Computed values

When monoclinic Sr5LaAlHf3Ge2O18 (Cm, No. 8) is calculated with r2SCAN, the high-frequency relative permittivity is 4.07, the lowest zone-center optical phonon frequency is 43 cm^-1 and the highest Γ-point phonon frequency including LO–TO splitting is 825 cm^-1.

When trigonal Ra3(AsO4)2 (P-3, No. 147) is calculated with r2SCAN, the high-frequency relative permittivity is 2.69, the lowest zone-center optical phonon frequency is 46 cm^-1 and the highest Γ-point phonon frequency including LO–TO splitting is 948 cm^-1.

When CaLaNiTaO6 (Pc) is calculated with HSE06, on the structure from r²SCAN+U, the high-frequency relative permittivity is 4.33.

We ran PBEsol, on the structure from r²SCAN on Ca2GdTaO6 double perovskite and found that its high-frequency relative permittivity is 4.60.

We ran HSE06 on Hf2B2O7 (Pnma) and found that its high-frequency relative permittivity is 3.72, its lowest zone-center optical phonon frequency is 80 cm^-1 and its highest Γ-point phonon frequency including LO–TO splitting is 1206 cm^-1.

When monoclinic AcTaO4 (C2/c, No. 15) is calculated with r2SCAN, the high-frequency relative permittivity is 4.07, the lowest zone-center optical phonon frequency is 82 cm^-1 and the highest Γ-point phonon frequency including LO–TO splitting is 817 cm^-1.

When tri-alpha-PbO2-type ZnTa2O6 is calculated with HSE06, the high-frequency relative permittivity is 4.63, the lowest zone-center optical phonon frequency is 34 cm^-1 and the highest Γ-point phonon frequency including LO–TO splitting is 907 cm^-1.

When tetragonal La2O2Te (I4/mmm, No. 139) is calculated with r2SCAN, the high-frequency relative permittivity is 6.18, the lowest zone-center optical phonon frequency is 72 cm^-1 and the highest Γ-point phonon frequency including LO–TO splitting is 522 cm^-1.